First-principles data

Calculations on the reaction Al-O-H* + TiCl4 → Al-O-TiCl3* + HCl (next cycle's ligand exchange; following O-H* + AlMe3 → O-AlMe2* + CH4 and then O-AlMe2* + H2O → O-AlMe(OH)* + CH4 and then O-AlMe(OH)* + H2O → O-Al(OH)2* + CH4; the grafted Al is bonded to one O and one OH of the surface) on α-cristobalite SiO2(101) with 4.9 single silanols per nm² (1.63 nm² cell) with HSE06-D3(BJ)//r2SCAN+rVV10 (remark: the starting surface has a lower form) yield a computed thin-slab E<sub>g</sub> including surface states prior to reaction of 7.22 eV, an ε<sub>HOMO</sub> of the starting slab relative to the vacuum level of -8.48 eV, a slab LUMO energy relative to vacuum before the reaction step of -1.26 eV, a computed HOMO–LUMO gap of the thin slab at the TS (including surface states) of 4.20 eV, a computed band gap of the thin slab after the reaction step (surface states included, any gas-phase product removed) of 5.26 eV and a highest occupied level of the slab relative to the vacuum level after the reaction and removal of any gaseous product of -9.04 eV.